With r2SCAN with spin-orbit coupling, we obtain for rhombohedral Bi2Po2Te (R-3m) (temperature: 300, doping: 20) a transport effective mass of electrons for n = 10²⁰ cm⁻³ at 300 K of 0.19 mₑ, a maximum n-type power factor at 300 K (τ = 10 fs) of 13.1 μW/(cm K²), a maximum n-type power factor along the best axis at 300 K (τ = 10 fs) of 17.3 μW/(cm K²), a transport effective mass of holes for p = 10²⁰ cm⁻³ at 300 K of 0.12 mₑ, a peak thermoelectric power factor (PF) for holes at 300 K with a constant relaxation time of 10 fs of 33.6 μW/(cm K²) and a peak thermoelectric power factor (PF) for holes along the most favourable axis at 300 K with a constant relaxation time of 10 fs of 37.4 μW/(cm K²).
With r2SCAN+U+rVV10, we obtain for a (01-11) slab of chlormanganokalite (MnK4Cl6) (remark: perhaps lowered by a distortion) a surface energy γ of 0.36 J/m^2.
Calculations on hexagonal TiInO3 (P63/mmc) with r2SCAN+U (remark: the magnetic order is undecided) yield a net spin moment of 0.09 μB per atom.
Calculations on Ni2Ge3O6(CO3)2 (C2/m) with r2SCAN+U yield a volume per atom of 10.5 Å3/atom.
Calculations on a (10-10) slab of rhombohedral Cr6Ni6BaGeO18 (R-3) with r²SCAN yield a surface energy γ of 1.74 J/m^2.
With r²SCAN, we obtain for monoclinic FeLa2Te4 (P21/m) (remark: the magnetic order is undecided) a largest atomic magnetic moment of 2.89 μ_B, a spontaneous magnetization of 0.16 T, a magnitude of the spin polarisation of the Fermi-level density of states of 19 % and a lowest energy among non-FM spin configurations, referenced to FM of 0.0 meV per magnetic atom.
Calculations on rhombohedral V5LiO7F (R3m) with r2SCAN+U (remark: the magnetic order is undecided) yield a net spin moment of 0.00 μB per atom.
Calculations on a (107) slab of tetragonal Pt4Ni3 (I4/mmm) with r²SCAN yield a workfunction of 5.09 eV.